Simulation summary

r2SCAN+rVV10 run on α-quartz SiO2(0001) with a geminal silanol density of 9.7 nm⁻², etch step (*O)SiF3 + PF5(g) → *OPF4 + SiF4(g) (PF5 breaking the last Si-O back bond; once the site has reacted with 1 HF), supercell cross-section 1.44 nm² finished: vacuum-referenced highest occupied eigenvalue of the slab prior to the step = -8.18 eV, slab conduction band minimum (CBM) including surface states, relative to vacuum, before reaction = -1.93 eV
HSE06//r2SCAN+rVV10 run on Si(111), with one H on each top Si atom, after adsorbing 3.5 HCl per nm², 1.15 nm² cell (remark: a rebuilt layer, which a real surface needn't reach; r2SCAN+rVV10 missed its lab check on level shifts) finished: E_HOMO of the slab (vs. vacuum level) = -5.69 eV, CBM of the slab vs. vacuum = -3.86 eV